Calculated properties

| Compound | Space group | Case | Method | Remark | Result |
|---|---|---|---|---|---|
| magnesium cadmium copper oxide (MgCdCu$_{2}$O$_{4}$) | No. 65 | - | DFT-r2SCAN | doubtful: the cell's symmetry or starting geometry may have kept it from a lower structure | formation energy -1.28 eV atom⁻¹ |
| CaCu6Al6 | C2/m | - | HSEsol | - | DOS within ~0.4 eV of E$_{F}$ 0.225 states/eV per atom |
| In4GaAs3Sb2 | Cm | (010) surface, 8.7 Å film | DFT-r2SCAN | - | ionisation energy 4.97 eV |
| Ti$_{3}$IrCo$_{2}$ intermetallic | No. 123 | (110) surface, t$_{film}$ = 8.3 Å | DFT-PBEsol | - | DOS within ~0.2 eV of E$_{F}$ 0.852 states/eV per atom |
| Ag3BrI2 | Imm2 | (010) surface, 13.5 Å film | DFT-PBEsol | - | ionisation energy 5.82 eV |
| Mn$_{2}$FePt$_{3}$Ni$_{6}$ intermetallic | No. 123 | - | SOGGA | - | DOS within ~0.4 eV of E$_{F}$ 0.935 states/eV per atom; spin polarisation in the vicinity of the Fermi level -5.96 %; largest atomic spin magnetic moment 3.370 μ_B |
| TiP$_{2}$O$_{6}$F$_{2}$ | No. 147 | 2D form, 1L | HSE06+D3 | - | cleaving energy 0.18 J/m^2 |
| ScCuZnAl | F-43m | Mn substituting for Sc, 1 in 8 | SOGGA | - | DOS within ~0.4 eV of E$_{F}$ 0.316 states/eV per atom; spin polarisation in the vicinity of the Fermi level 3.59 %; M$_{tot}$ per cell 4.306 μ_B; largest atomic spin magnetic moment 3.524 μ_B |